Simulation summary

tetragonal Ba$_{2}$RhN$_{2}$ [I4/mmm] | r2SCAN meta-GGA | magnetic moment 0.20 μB/atom